When the (1 0 0) facet of Ni2DySi2 (space group I4/mmm) (d_slab = 3.9 Å) is calculated with r2SCAN meta-GGA (remark: doubtful: the cell isn't fully relaxed), the surface formation energy is 1.78 J/m2.